Computed values

When C₁₃H₁₆FN₅O₂S₂ (No. 2) is calculated with r2SCAN+rVV10, the CBM effective mass is 17.00 m₀. When LaGaPo₂ (No. 166) is calculated with r2SCAN+rVV10, the CBM effective mass is 0.50 m₀. When PtF4 (Fdd2) is calculated with r²SCAN, the CBM effective mass is 6.20 m₀. When La₂AcO₄Br (No. 123) is calculated with r²SCAN, the CBM effective mass is 0.56 m₀. We ran r2SCAN+rVV10 on Na3PuSb2Se6 (C2/m) and found that its CBM effective mass is 38.00 m₀. When FrInH₄ (No. 141) is calculated with r²SCAN, the CBM effective mass is 0.59 m₀. We ran r²SCAN on Mg₂Al₄Si₅O₁₈ (No. 1) and found that its CBM effective mass is 0.51 m₀. When TaMnRhGa (No. 216) is calculated with r²SCAN, the CBM effective mass is 1.40 m₀. We ran r2SCAN+rVV10 on C₁₂H₂₀N₂O₂ (No. 2) and found that its CBM effective mass is 13.00 m₀. When AgPdCl6 (C2/c) is calculated with r2SCAN+rVV10, the CBM effective mass is 9.00 m₀. When NaSnICl2 (P21/m) is calculated with r2SCAN+rVV10, the CBM effective mass is 1.10 m₀. We ran r2SCAN+U on Ba2YFe3O8 (P4/mmm) and found that its CBM effective mass is 3.30 m₀. We ran r2SCAN+U on MgTi₃V₅O₁₆ (No. 1) and found that its CBM effective mass is 3.60 m₀. When HgIn₂NpBr₆ (No. 146) is calculated with r2SCAN+rVV10, the CBM effective mass is 38.00 m₀. When Sr₃TaO₆ (No. 14) is calculated with HSE, the CBM effective mass is 0.68 m₀. When Ba4Te3S (Pmmm) is calculated with r2SCAN+rVV10, the CBM effective mass is 0.43 m₀.